Computed values

Within r²SCAN, Ge₄Si₅C₃ (No. 156) (+0.8% biaxial strain in the (0001) plane) is found to have a strain perpendicular to the (0001) plane of -0.293 %.
In₂AlN₂As (No. 156) (+1% biaxial strain in the (0001) plane) was studied in r²SCAN, where its strain perpendicular to the (0001) plane equals -0.657 %.
Within r²SCAN, In₅GaP₆ (No. 156) (-2% biaxial strain in the (0001) plane) is found to have a strain perpendicular to the (0001) plane of 1.037 %.
NbMo3SSe7 (P3m1) (-1.6% biaxial strain in the (0001) plane) was studied in r2SCAN+rVV10, where its strain perpendicular to the (0001) plane equals 0.702 %.
Within HSE06, In₃VO₇ (No. 160) (+2% biaxial strain in the (0001) plane) is found to have a strain perpendicular to the (0001) plane of -2.196 %.
Within GGA-PBEsol, Fe₂Co₃Ga (No. 164) (+3% biaxial strain in the (0001) plane) is found to have a strain perpendicular to the (0001) plane of -1.436 %.
UCoGa (No. 189) (+1.6% biaxial strain in the (0001) plane) was studied in GGA-PBEsol, where its strain perpendicular to the (0001) plane equals -1.518 %.
Pd3Co (P63/mmc) (+0.75% biaxial strain in the (0001) plane) was studied in GGA-PBEsol, where its strain perpendicular to the (0001) plane equals -0.643 %.
Within rev-vdW-DF2, Ac2SiI2 (P-3m1) (+2% biaxial strain in the (0001) plane) is found to have a strain perpendicular to the (0001) plane of -1.807 %.
Within GGA-PBEsol, Fe₃Si₂ (No. 166) (-1.5% biaxial strain in the (0001) plane) is found to have a strain perpendicular to the (0001) plane of 0.954 %.
Within r²SCAN, TiWCSi (R3m) (-1.2% biaxial strain in the (0001) plane) is found to have a strain perpendicular to the (0001) plane of 1.409 %.
Within HSE06, thallium(I) nitrite (No. 152) (+2.4% biaxial strain in the (0001) plane) is found to have a strain perpendicular to the (0001) plane of -1.867 %.